At the DFT-PBEsol level, the CaNiO3 (100) surface [I4/mcm, tetragonal] (10.1 Å thin film) (remark: doubtful: the cell isn't fully relaxed) shows a calculated band gap of 0.0 eV. According to DFT-PBEsol, La2GaAl2Ge [P-6m2, hexagonal] has a frequency of the lowest Γ-point optical mode (negative values denote imaginary frequencies) of 44.54 cm-1. According to DFT-r2SCAN, a Li atom occupying an Ag lattice site (Li_{Ag}) in BaSr2Ag6 [P6/mmm, hexagonal] (1 out of 18) has a unit-cell parameter a of 8.279 Å, a cell parameter along the c axis of 4.215 Å, an average bond length at the dopant site (3 nearest neighbors) of 2.689 Å and a ΔV_atom/V_atom of 0.302 %. At the DFT-HSE06 level, the MgZn2SSe2 (100) surface [I-4m2, tetragonal] (4.0 Å thin film) shows a calculated direct gap E_g,dir of 3.623 eV. At the DFT-HSE06 level, a Zn atom occupying an Al lattice site (Zn_{Al}) (site 1 of 5) in In2Al5As6Sb [Cm, monoclinic] (1 out of 10) shows a calculated largest spacing between adjacent energy levels near the Fermi level of 1.450 eV and a calculated HOMO-LUMO gap of 0.000 eV. According to DFT-HSE06, the Sr3In2P4 (001) surface [Pnnm, orthorhombic] (6.4 Å thin film) has a calculated band gap of 0.6 eV. According to DFT-r2SCAN, a S atom occupying a Se lattice site (S_{Se}) (site 1 of 4) in Sc2GeSe4 [R3m, rhombohedral] (1 out of 16) (remark: doubtful: it includes the strain energy of another functional's geometry) has an energy of substitution of 0.0 eV. According to DFT-r2SCAN, an Ag atom occupying a Mg lattice site (Ag_{Mg}) (site 2 of 5) in Mg15Sb [P-6m2, hexagonal] (1 out of 45) has a unit-cell parameter a of 6.352 Å, a cell parameter along the c axis of 10.24 Å, an average bond length at the dopant site (12 nearest neighbors) of 3.098 Å and a ΔV_atom/V_atom of -1.153 %. According to DFT-HSE06, Li3Ca2Sc3 [Amm2, orthorhombic] has an electronic density of states near the Fermi level (within about 0.4 eV) of 0.958 states/eV per atom and a highest Gamma-point phonon wavenumber of the calculated cell of 317.9 cm-1. At the SevenNet-l3i5 (machine-learned potential) level, a Hf atom occupying a Ti lattice site (Hf_{Ti}) in TiNb2Al2 [P4/mbm, tetragonal] (1 out of 6) shows an energy of substitution of -0.1 eV. According to DFT-r2SCAN, a neutral Cu antisite on the Ir site (Cu_{Ir}) in IrCu7 [Fm-3m, cubic] (periodic cell with 32 atoms) has an average displacement of first-nearest-neighbor atoms away from the defect site of -0.025 Å and a maximum host-atom displacement of 0.025 Å. According to SCAN+rVV10, HfZrCN [P4mm, tetragonal] has an electronic density of states near the Fermi level (within about 0.4 eV) of 0.227 states/eV per atom. According to DFT-r2SCAN, Sc4Pt2CuZn [C2/m, monoclinic] has a cell volume per atom of 18 Å³/atom. At the MS-B86bl level, the ordered In0.25Al0.75As0.5Sb0.5 (11-20) surface [P3m1, trigonal] (4.2 Å thin film) shows a VBM depth below vacuum of 5.4 eV. According to rev-vdW-DF2, a neutral Hf antisite on the Sn site (Hf_{Sn}) in a sheet of HfSnPtSe6 (periodic cell with 36 atoms) has a VBM depth below vacuum of 5.9 eV. According to DFT-HSE06, the (100) surface of Sr2Cu3O5 [Cmmm] (7.8 Å film) has a calculated band gap of 0.0 eV. According to DFT-r2SCAN, the ordered Zr0.8Ti0.2N (110) surface [I4/m, tetragonal] (10.0 Å thin film) has an average nearest-neighbour interatomic distance of 2.156 Å, a height difference between the highest and lowest nuclei in the film of 8.950 Å and a minimum atomic pair distance r_min of 2.087 Å. At the PET-OMAD-S (machine-learned potential) level, Ta6W [C2/m] shows a formation energy per atom of 0.0 eV atom⁻¹. According to TM, the CrCoP (001) surface [Pnma, orthorhombic] (13.1 Å thin film) has an electronic density of states near the Fermi level (within about 0.2 eV) of 0.718 states/eV per atom, a spin polarization near E_F of 43.89 % and a largest local spin magnetic moment μ_spin of 2.918 μ_B. At the LAK level, Hf2V2SiGe [Cmcm] (remark: doubtful: it includes the strain energy of another functional's geometry) shows a formation energy per atom of -0.7 eV atom⁻¹. According to r2SCAN+rVV10, a Cu atom occupying a Ni lattice site (Cu_{Ni}) in Ni2GaO4 [I41/amd, tetragonal] (1 out of 8) (remark: doubtful: it includes the strain energy of another functional's geometry) has an energy of substitution of 1.1 eV. At the DFT-PBEsol level, a S atom occupying a C lattice site (S_{C}) in Hf3CP [Cmcm, orthorhombic] (1 out of 6) shows an electronic density of states near the Fermi level (within about 0.4 eV) of 0.337 states/eV per atom. According to TASK, the neutral H interstitial (H_{i}) in Li4NpO5 [I4/m, tetragonal] (periodic cell with 30 atoms) has a calculated largest spacing between adjacent energy levels near the Fermi level of 0.959 eV and a calculated HOMO-LUMO gap of 0.142 eV. According to DFT-r2SCAN, the ordered In0.6Al0.4P (010) surface [Cm, monoclinic] (8.1 Å thin film) has a VBM depth below vacuum of 5.7 eV.